DFT results

With DFT (PBEsol), we obtain for Zn4Hg3CdSe8 (P3m1) ((10-10) biaxial strain, ε = -1.6%) a volume of 25.0 Å³/atom.
Calculations on Ti5Sc3N8 (R-3m) (under uniaxial strain of +2% in the [1-100] direction) with DFT (r2SCAN) yield a volume of 10.3 Å³/atom.
Calculations on Sn2Te (Cmcm) with DFT-LDA yield a volume of 34.2 Å³/atom.
With DFT (PBEsol), we obtain for NbTaN2 (Cm) a volume of 12.8 Å³/atom.